Simulation summary

compound & case & theory & remark & result \\
\hline
amorphous Al2O3 on amorphous In3GaZn2O8 & Al atom (bonded to 4 O at 1.72 to 1.85 Å; 2.2 Å from the defect's centre; 2.2 Å into the amorphous Al2O3 from the interface) at an O vacancy (charge +2; 2.1 Å into the amorphous Al2O3 from the interface) in a stack & r²SCAN ΔSCF on HSE06 geometries & atoms' shifts narrowly missed their lab check; one small model of the interface; includes a wider rearrangement of the stack; atoms move off their sites; the frozen core made Al's shifts 12% off in test molecules & Al 2p core-level shift with respect to the mean binding energy in the interior of a-Al2O3 without the defect 0.77 eV \\
polar orthorhombic (Pca21) Hf0.5Zr0.5O2 with Sn on 6.25% of the cation sites & (111) film at -2% biaxial strain, one quasi-random Hf15Zr15Sn2O64 cell & DFT (PBEsol) & not checked against measurements & orientationally averaged static dielectric constant, clamped cell 22.6; low-frequency dielectric constant along the growth direction at constant strain 23.9; average high-frequency dielectric constant ε∞ 5.33; static dielectric constant along the long a axis at fixed strain 19.9; ε22(0), electronic plus ionic, at fixed strain 24.2; static dielectric constant along the polar c axis at fixed strain 23.8 \\
Ca/Zr co-substituted AlN in the layered hexagonal phase, kept flat, with cation-site fractions of 8.33% and 8.33%, respectively & on a wurtzite-phase (0001) template at -1% epitaxial strain, single quasirandom Al40Ca4Zr4N48 supercell & r²SCAN+rVV10 & - & ECN(Al) 3.3; average bond distance of Al to its bonded neighbors 1.816 Å; ECN(Ca) 4.4; average bond distance of Ca to its bonded neighbors 2.159 Å; ECN(Zr) 4.1; average bond distance of Zr to its bonded neighbors 2.034 Å \\
the gas-phase oxidative addition Rh(acac)(CO) + HF → RhH(acac)F(CO) & acac: acetylacetonate & PW6B95-D3(BJ)//ωB97X-D3(BJ) & the same calculation in ωB97M-V missed its lab check on transition metals' reaction enthalpies; a species has a lower, rearranged form & ΔHr(T = 298 K) -39.5 kJ mol⁻¹ \\
interstitial Ge in amorphous Ti38B25N37 & relaxed from the largest voids, site-averaged & DFT (r2SCAN) & this method missed its lab check; a learned potential made the glass; other atoms move most in some hops; single hops understate the barrier to diffusion & lowest single-hop migration barrier 0.95 eV; solution energy at the saddle point of the lowest-barrier hop, relative to bulk Ge 2.93 eV \\
bare In0.5Ga0.5As(110) & recoil ejection of Ga from the surface, kick along the outward normal to the Ga atom, which has 3 Ga-As bonds to the surface and lies 0.84 Å below the highest atom, 1.46 nm² cell at 0 K & r²SCAN molecular dynamics & not checked against measurements & estimated outward translational energy of the desorbed Ga atom after a recoil of 6.373 eV 0.00 eV; estimated outward translational energy of the desorbed Ga atom after a recoil of 6.724 eV 0.38 eV; estimated outward translational energy of the desorbed Ga atom after a recoil of 8.49 eV 2.19 eV \\
intralayer W interstitial in free-standing monolayer WSi2N4 & - & rev-vdW-DF2 & the same atoms are lower as another defect; not checked against measurements & E_form (neutral, bcc W reference) 9.82 eV \\
oxygen interstitial (O_i) in a-In-Ga-Zn-O with In:Ga:Zn = 10:1:1 & site stable as a peroxide at charge 0, O coordinated by In (2.23 Å) and In (2.25 Å), its partner O by Zn (1.97 Å), In (2.26 Å) and In (2.41 Å), with EF at the CBM and the chemical potential taken from ½O2 & DD-PBE0 & a learned potential made the glass; not checked against measurements, and a related check on crystals missed; one site in one model & formation energy in charge state -2 -0.51 eV \\